Simulation summary

RbCdSbBr5Cl (P1)
functional: rSCAN
average electron effective mass: 1.13 m0

TiGa (I4₁/amd), (001) surface, 14.4 Å film
functional: GGA-PBEsol
surface energy per unit area: 1.57 J/m^2